Crystal & System & Method & Remark & Activation energy for migration of the Nb–vacancy pair on Ir sites along [$\bar{1}$01] [eV] & Activation energy for migration of the Nb–vacancy pair on Ir sites along [1$\bar{2}$1] [eV] \\
\hline
niobium diffusion along the coincidence-site-lattice interface between iridium (111) and titanium-terminated TiN(111) & periodic interface cell with 16:13 surface cells, 13.9° between the lattices, TiN strain 0.8% × 0.8% & DFT (r2SCAN) & this method missed its lab check; an idealized interface; metastable, as the host can rebuild around the defect & 2.88 & 2.88 \\